Computed values

compound & space group & theory & Sc 3d contribution to N(E$_{F}$) in states per eV per Sc atom & Al 3p contribution to N(E$_{F}$) in states per eV per Al atom & Ge 4s contribution to N(E$_{F}$) in states per eV per Ge atom & Ge 4p contribution to N(E$_{F}$) in states per eV per Ge atom \\
\hline
ScAl$_{2}$Ge & P4/mmm, tetragonal & r²SCAN & 0.48 & 0.24 & 0.091 & 0.17 \\